Simulation summary

Q: What does Boltzmann equation in r2SCAN give for SrSc2O4 (Cmcm)?
A: The share of the lattice thermal conductivity that is tunnelling between modes at 600 K by the Boltzmann equation in r2SCAN is 15.17 %, the ratio of the best direction's lattice thermal conductivity to the worst's at 600 K by the Boltzmann equation in r2SCAN is 1.56, the lattice thermal conductivity in its worst direction at 600 K by the Boltzmann equation in r2SCAN is 3.49 W/(m K), the mean width of the phonons, as a share of their frequency, at 600 K by the Boltzmann equation in r2SCAN is 4.52 % and the mean lattice thermal conductivity in r2SCAN at 600 K is 4.3 W/(m K).

Q: What does Boltzmann equation in r2SCAN give for CaAl2O4 (P21/m)?
A: The share of the lattice thermal conductivity that is tunnelling between modes at 600 K by the Boltzmann equation in r2SCAN is 11.42 %, the ratio of the best direction's lattice thermal conductivity to the worst's at 600 K by the Boltzmann equation in r2SCAN is 1.92, the lattice thermal conductivity in its worst direction at 600 K by the Boltzmann equation in r2SCAN is 5.63 W/(m K), the mean width of the phonons, as a share of their frequency, at 600 K by the Boltzmann equation in r2SCAN is 2.46 % and the mean lattice thermal conductivity in r2SCAN at 600 K is 8.06 W/(m K).

Task: estimate the Boltzmann equation in r2SCAN result for CaTm2O4 (Fd-3m).
Answer: share of the lattice thermal conductivity that is tunnelling between modes at 600 K by the Boltzmann equation in r2SCAN 7.29 %, ratio of the best direction's lattice thermal conductivity to the worst's at 600 K by the Boltzmann equation in r2SCAN 1.00, lattice thermal conductivity in its worst direction at 600 K by the Boltzmann equation in r2SCAN 7.19 W/(m K), mean width of the phonons, as a share of their frequency, at 600 K by the Boltzmann equation in r2SCAN 3.72 % and mean lattice thermal conductivity in r2SCAN at 600 K 7.19 W/(m K)

Task: estimate the Boltzmann equation in r2SCAN result for Zr3Al2O (P4132).
Answer: share of the lattice thermal conductivity that is tunnelling between modes at 600 K by the Boltzmann equation in r2SCAN 5.00 % and mean width of the phonons, as a share of their frequency, at 600 K by the Boltzmann equation in r2SCAN 1.30 %

Task: estimate the Boltzmann equation in r2SCAN result for orthorhombic perovskite SrHfO3 (Pnma).
Answer: share of the lattice thermal conductivity that is tunnelling between modes at 600 K by the Boltzmann equation in r2SCAN 28.00 %, ratio of the best direction's lattice thermal conductivity to the worst's at 600 K by the Boltzmann equation in r2SCAN 1.02, lattice thermal conductivity in its worst direction at 600 K by the Boltzmann equation in r2SCAN 2.45 W/(m K), mean width of the phonons, as a share of their frequency, at 600 K by the Boltzmann equation in r2SCAN 6.20 % and mean lattice thermal conductivity in r2SCAN at 600 K 2.48 W/(m K)

Task: estimate the Boltzmann equation in r2SCAN result for Y4Zr3O12 (P-1).
Answer: share of the lattice thermal conductivity that is tunnelling between modes at 600 K by the Boltzmann equation in r2SCAN 24.02 %, ratio of the best direction's lattice thermal conductivity to the worst's at 600 K by the Boltzmann equation in r2SCAN 1.31, lattice thermal conductivity in its worst direction at 600 K by the Boltzmann equation in r2SCAN 3.01 W/(m K), mean width of the phonons, as a share of their frequency, at 600 K by the Boltzmann equation in r2SCAN 4.65 % and mean lattice thermal conductivity in r2SCAN at 600 K 3.44 W/(m K)

Task: estimate the Boltzmann equation in r2SCAN result for MgZrO3 (R3c).
Answer: share of the lattice thermal conductivity that is tunnelling between modes at 600 K by the Boltzmann equation in r2SCAN 12.34 %, ratio of the best direction's lattice thermal conductivity to the worst's at 600 K by the Boltzmann equation in r2SCAN 1.06, lattice thermal conductivity in its worst direction at 600 K by the Boltzmann equation in r2SCAN 4.94 W/(m K), mean width of the phonons, as a share of their frequency, at 600 K by the Boltzmann equation in r2SCAN 3.63 % and mean lattice thermal conductivity in r2SCAN at 600 K 5.04 W/(m K)